At the r2SCAN level, the substitutional Mn-S pair (both on Cu sites) in copper (space group Fm-3m) (supercell with 108 lattice sites) shows a Mn–S distance in the lowest-energy configuration found of 2.50 Å.